Computed values

r²SCAN predicts that a Zn atom (bonded to 4 O; 3.46 Å from the defect) at an O vacancy (charge 0; the missing O was bonded to 1 Ga and 3 Zn; nearest metals Ga at 1.4 Å, Zn at 1.7 Å, Zn at 1.8 Å, Zn at 2.5 Å and Zn at 3.5 Å) in amorphous phase of In-Ga-Zn-O with 1:3:6 cation stoichiometry (remark: such values missed their lab check; a learned potential made the glass) has a ⁶⁷Zn NQCC (C_Q) of 18.3 MHz and a quadrupolar asymmetry parameter ηQ of 0.70.
r²SCAN gives a Zn atom (neighbours O at 1.86, 1.93, 1.97 and 2.11 Å; nearest metal Zn at 2.58 Å; 2.84 Å from the defect) at interstitial H (charge +1; as a hydroxyl; nearest metals Zn at 2.4 Å, Ga at 2.5 Å, Zn at 2.6 Å, Zn at 2.6 Å and Zn at 2.8 Å) in amorphous Ga-Zn oxide (Ga:Zn = 1:5) (remark: such values missed their lab check; a learned potential made the glass; includes a lasting rearrangement of the glass; the sign means little, as η is near 1) a ⁶⁷Zn NQCC (C_Q) of 23.0 MHz and a quadrupolar asymmetry parameter ηQ of 0.89.
LAK on r2SCAN geometries gives a Zn atom (bonded to 3 O; to 4 O without the defect; 3.34 Å from the defect) at an O vacancy holding one H (charge +1; as H on metal; the missing O was bonded to 1 Ga and 3 Zn; nearest metals Zn at 1.7 Å, Zn at 2.3 Å, Zn at 2.5 Å, Zn at 2.6 Å and Ga at 3.3 Å) in a-GaZnO (Ga:Zn = 1:2) (remark: such values missed their lab check; a learned potential made the glass; includes a lasting rearrangement of the glass) a ⁶⁷Zn NQCC (C_Q) of 57.7 MHz.
LAK on r2SCAN geometries gives a Zn atom (bonded to 3 O; to 4 O without the defect; 1.62 Å from the defect) at an O vacancy (charge 0; the missing O was bonded to 1 In and 2 Zn; nearest metals Zn at 1.6 Å, Zn at 1.6 Å, In at 1.9 Å, Zn at 3.3 Å and Zn at 3.4 Å) in amorphous In-Zn oxide (In:Zn = 1:2) (remark: such values missed their lab check; a learned potential made the glass) a ⁶⁷Zn NQCC (C_Q) of 30.9 MHz.
r²SCAN predicts that a Zn atom (bonded to 4 O; 3.71 Å from the defect) at interstitial H (charge -1; as H on metal; nearest metals Zn at 1.7 Å, Zn at 1.7 Å, Zn at 1.7 Å, Zn at 3.3 Å and Zn at 3.4 Å) in a-InZnO (In:Zn = 1:5) (remark: such values missed their lab check; a learned potential made the glass; usually not the lowest form at this charge) has a ⁶⁷Zn NQCC (C_Q) of -15.9 MHz and a quadrupolar asymmetry parameter ηQ of 0.30.
r2SCAN with semicore states predicts that a Zn atom (bonded to 4 O at 1.97 to 2.01 Å) in a-InZnO (In:Zn = 2:1) (pristine structure from quench run 6) (remark: such values missed their lab check; a learned potential made the glass) has a ⁶⁷Zn NQCC (C_Q) of -16.2 MHz.